First-principles data

With HSE06, we obtain for the complex formed by magnesium incorporated on the hafnium sublattice and fluorine incorporated on the oxygen sublattice in monoclinic HfO2 [P2_1/c] (charge 0, spin 1/2, on the O site with 3 Hf at a mean 2.08 Å, about C1 symmetry, nucleus: F with 1 Mg at 2.07 Å and 2 Hf at 2.14 to 2.23 Å, part of the defect, 2.72 Å from the atom with the most spin) (remark: this charge is never the stable one) a net spin on the atom (in its Voronoi cell) of 0.002 electrons and a net p spin on the atom (in its PAW sphere) of 0.002 electrons.